First-principles data

Nb₂Pd (space group I4/mcm), (001)-plane biaxial strain: -2.4% by GGA-PBEsol -> electronic density of states near the Fermi level (within about 0.2 eV) 1.139 states/eV per atom, strain-induced change in total energy 23.68 meV per atom, mean in-plane stress σ∥ (positive = tensile) -9.556 GPa
Ti₄Ni₃PtGe₄ (space group P4̄3m) by MS0 -> energy of mixing ΔE_mix (reference states: TiPtGe and TiNiGe, both in space group F4̄3m) 20.64 meV per atom
KLi2Sb (space group R3m) by DFT-LDA -> conduction-band effective mass 0.18 m_e
InAl₃AsBi₃ (space group Amm2) by PET-OMat-S (machine-learned potential) -> minimum optical phonon frequency ω_min at the Γ point (imaginary modes negative) 29.25 cm⁻¹
Cu₂InAlSe₃S (space group P1) by r2SCAN+D3(BJ)-ATM -> harmonic mean of the directional hole effective masses 0.436 m_e, energy of mixing ΔE_mix (reference states: Cu₂InAlS₄ and Cu₂InAlSe₄, both in space group I4̄) 2.770 meV per atom
HfTiSe4 (space group P21) by SCAN (remark: doubtful: it includes the strain energy of another functional's geometry) -> enthalpy of formation -1.18 eV/atom
SnBiTe₃ (space group R3̄) by PBEsol+D3(BJ) -> mean atomic volume 31.9 A^3/atom
Al₄NPAs₂ (space group Pm) by HSE -> calculated min. direct gap 0.427 eV